Calculated properties

At the rev-vdW-DF2 level, N(ads) on Mo(110) shows a closest N(ads)–Mo(surf) contact of 1.95 Å.